DFT results

Within HSE06, In4Hf2SnO12 [P1] (remark: doubtful: it includes the strain energy of another functional's geometry) is found to have an energy of mixing from In4Sn3O12 and In4Hf3O12 in the P1 structure of 8.023 meV/atom.
In4HfSn2O12 [P1] was studied in WC (remark: doubtful: it includes the strain energy of another functional's geometry), where its energy of mixing from In4Sn3O12 and In4Hf3O12 in the P1 structure equals -3.881 meV/atom.